crystal & space group & system & functional & remark & result \\
\hline
TaSi$_5$C$_6$ & #156 & substitutional N on the C site (NC) (site 3 of 6), substitution level 1/24 & DFT (r2SCAN) & - & electronic DOS in a window of about ±0.4 eV centered on the Fermi energy 0.166 states/eV per atom \\
ordered BiGa$_{0.5}$Al$_{0.5}$Sb$_2$ & #121 & - & DFT (LDA) & - & electronic DOS in a window of about ±0.4 eV centered on the Fermi energy 0.393 states/eV per atom; maximum zone-centre phonon frequency ω$_{max}$ of the modelled cell 276.5 cm-1 \\
D019 WCo$_3$ & - & substitutional Pd on the Co site (PdCo), substitution level 1/18 & DFT-PBEsol & - & electronic DOS in a window of about ±0.4 eV centered on the Fermi energy 0.824 states/eV per atom; spin polarization around the Fermi energy -6.59 %; total magnetization of the cell 4.404 μ_B; highest spin moment of any atom 0.343 μ_B \\
LaB6 & Pm-3m & Zr substituting for La, 1 in 4 & DFT-PBEsol & - & electronic DOS in a window of about ±0.4 eV centered on the Fermi energy 0.144 states/eV per atom \\
Ge4Si3C & R3m & - & DFT-PBEsol & - & electronic DOS in a window of about ±0.4 eV centered on the Fermi energy 0.118 states/eV per atom \\
VSiC2 & P3m1 & neutral C interstitial, 32-atom cell & DFT-PBEsol & doubtful: the average over energy may be far from the value at the Fermi level itself, and can even change the other way & electronic DOS in a window of about ±0.4 eV centered on the Fermi energy 0.418 states/eV per atom \\
BiScSTe$_2$ & #160 & neutral Te-on-Bi antisite defect (TeBi) (site 2 of 2), 30-atom simulation cell & PBE+D3(BJ) & - & electronic DOS in a window of about ±0.4 eV centered on the Fermi energy 0.225 states/eV per atom \\
Ta$_5$NbC$_6$ & #47 & - & RPBE & - & electronic DOS in a window of about ±0.4 eV centered on the Fermi energy 0.312 states/eV per atom \\
NbW$_2$MoS$_8$ & #25 & neutral S vacancy (VS) (site 4 of 4), 24-atom simulation cell & PBE+D3(BJ) & doubtful & electronic DOS in a window of about ±0.4 eV centered on the Fermi energy 0.282 states/eV per atom \\
ordered NiGe$_{0.25}$Si$_{0.75}$ & #25 & - & DFT-PBEsol & - & electronic DOS in a window of about ±0.4 eV centered on the Fermi energy 0.314 states/eV per atom \\
ordered Ta$_{0.5}$Nb$_{0.5}$As$_{0.25}$P$_{0.75}$ & #5 & - & DFT-PBE & - & electronic DOS in a window of about ±0.4 eV centered on the Fermi energy 0.216 states/eV per atom \\
Ti$_2$CN & #166 & neutral C vacancy (VC), 28-atom simulation cell & DFT (LDA) & - & electronic DOS in a window of about ±0.4 eV centered on the Fermi energy 0.315 states/eV per atom \\
TaMoS4 & P-3m1 & - & rev-vdW-DF2 & doubtful: the average over energy may be far from the value at the Fermi level itself, and can even change the other way & electronic DOS in a window of about ±0.4 eV centered on the Fermi energy 0.318 states/eV per atom \\
Ta2AsP & Imm2 & Hf substituting for Ta (next to 2 As and 4 P), 1 in 18 & DFT (r2SCAN) & - & electronic DOS in a window of about ±0.4 eV centered on the Fermi energy 0.191 states/eV per atom \\
theta-TaN & - & - & RPBE & - & electronic DOS in a window of about ±0.4 eV centered on the Fermi energy 0.052 states/eV per atom \\
TiCoSi & #189 & substitutional As on the Si site (AsSi) (next to 6 Co and 3 Ti), 16.7% As-doped & DFT-PBEsol & - & electronic DOS in a window of about ±0.4 eV centered on the Fermi energy 0.757 states/eV per atom \\
Hf2ZrCN2 & I4/mmm & Ti substituting for Zr, 1 in 5 & r2SCAN+SOC & - & electronic DOS in a window of about ±0.4 eV centered on the Fermi energy 0.223 states/eV per atom \\
MoRu$_3$ & #194 & substitutional vanadium on the Mo site, 16.7% V-doped & DFT (r2SCAN) & - & electronic DOS in a window of about ±0.4 eV centered on the Fermi energy 1.004 states/eV per atom \\
YB$_4$ & #127 & neutral Y vacancy (VY), 40-atom simulation cell & DFT-PBEsol & - & electronic DOS in a window of about ±0.4 eV centered on the Fermi energy 0.143 states/eV per atom \\
PdTaNbS6 & Cm & neutral S vacancy (site 2 of 6), 27-atom cell & DFT (LDA) & - & electronic DOS in a window of about ±0.4 eV centered on the Fermi energy 0.285 states/eV per atom \\
ThAu$_2$Al$_2$ & #129 & neutral Th vacancy (VTh), 30-atom simulation cell & DFT-PBEsol & - & electronic DOS in a window of about ±0.4 eV centered on the Fermi energy 0.486 states/eV per atom \\
Mo$_2$CuAl$_5$ & #123 & substitutional Hg on the Al site (HgAl) (next to 6 Al, 2 Cu and 4 Mo), 10% Hg-doped & DFT (LDA) & doubtful & electronic DOS in a window of about ±0.4 eV centered on the Fermi energy 0.303 states/eV per atom \\
ZrSi$_2$ & #70 & - & DFT-PBE & - & electronic DOS in a window of about ±0.4 eV centered on the Fermi energy 0.353 states/eV per atom \\
Ga3AlN3P & P3m1 & - & revPBE & - & electronic DOS in a window of about ±0.4 eV centered on the Fermi energy 0.061 states/eV per atom \\
Cd$_2$SnSe$_3$ & #164 & - & DFT-PBE & doubtful & electronic DOS in a window of about ±0.4 eV centered on the Fermi energy 0.090 states/eV per atom \\
Nb2MoReS8 & Pmm2 & neutral Mo-on-Nb antisite (site 1 of 2), 24-atom cell & PBE+D3(BJ) & doubtful & electronic DOS in a window of about ±0.4 eV centered on the Fermi energy 0.143 states/eV per atom \\
CoAuAl$_3$ & #156 & neutral Al vacancy (VAl) (9-fold site), 30-atom simulation cell & DFT (LDA) & - & electronic DOS in a window of about ±0.4 eV centered on the Fermi energy 0.349 states/eV per atom \\
Al3Sn & I4/mmm & neutral Al vacancy (site 2 of 2), 32-atom cell & DFT-PBE & doubtful & electronic DOS in a window of about ±0.4 eV centered on the Fermi energy 0.475 states/eV per atom \\
C15 TaV2 & Fd-3m & Sn substituting for Ta, 1 in 8 & DFT (r2SCAN) & - & electronic DOS in a window of about ±0.4 eV centered on the Fermi energy 1.101 states/eV per atom \\
ordered PbGe$_{0.5}$Sn$_{0.5}$ & #160 & substitutional Sb on the Ge site (SbGe), 14.3% Sb-doped & DFT-PBEsol & - & electronic DOS in a window of about ±0.4 eV centered on the Fermi energy 0.230 states/eV per atom \\
Heusler TiFe2Sn & Fm-3m & - & DFT (r2SCAN) & - & electronic DOS in a window of about ±0.4 eV centered on the Fermi energy 0.134 states/eV per atom \\
SrZn$_5$ & #191 & - & DFT-PBEsol & - & electronic DOS in a window of about ±0.4 eV centered on the Fermi energy 0.372 states/eV per atom \\